Calculated properties

r2SCAN+rVV10 run on a free-standing (110) film of 8 cation layers cut from monoclinic (P21/c) HfO2, with 3 HCl taken up on each face per 38 Å² cell (remark: not checked against measurements; some molecules are loosely bound and turn easily; sensitive to the arrangement of H; the k-mesh can miss a band edge) finished: EA (bulk band edge, higher-vacuum-level surface) = 4.25 eV, electron affinity E_vac − EC (bulk EC, lower of the two faces' vacuum levels) = 4.22 eV
ωB97M-V/C-PCM//B3LYP-D4 run on the aqueous oxidation of the Ge-Te bond of GeH2(OH)-TeGeH3 (a cluster model of GeTe) by H2O2, 3 further explicit waters, etchant at 1 mol/L, multistep oxidation (remark: this method missed its lab check; in ωB97M-V/SMD it lies below a neighboring minimum, so is no barrier from that side) finished: TS2 free energy vs. free reactants (2 H transfers, 25 °C) = -71.3 kJ/mol
optB88-vdW//rev-vdW-DF2 run on dissociation of adsorbed SiCl2(CH3)2 into adsorbed SiCl(CH3)2 and Cl on Ru(0001) (remark: the same calculation in rev-vdW-DF2 missed its lab check) finished: activation energy from the adsorbed reactant = 0.67 eV, ETS relative to the gas-phase reactant = -0.10 eV
r2SCAN+rVV10 run on amorphous Si3N4 surface with 4.3 NH2 nm⁻² and 4.3 NH nm⁻², (cyclopentadienyl)tris(dimethylamido)hafnium adsorbed on a full inhibitor layer of benzenethiol (bound by PhSH + NH2* → C6H5S* + NH3; 3.4 per nm²), less one molecule per cell,, slab cell with a surface area of 1.16 nm² (remark: not checked against measurements; one patch of a glass that a learned potential made; the slab has a lower form) finished: ΔE_ads for the molecularly adsorbed state (negative = stable) = -0.87 eV